DFT results

formula & system & theory & remark & equilibrium defect charge state across the full band gap of Si0.5Ge0.5 [e] \\
\hline
SiO2 on biaxially strained Si0.5Ge0.5(001) (in-plane lattice constant of Si) & Si dangling bond (backed by two Si and one Ge, a centre of the Pb family) with added F near the interface, at a depth of 0.9 Å in the Si0.5Ge0.5 from interface 1 & TASK & one site in one model; shallow levels aren't counted; a lower structure may be missing & 0.00 \\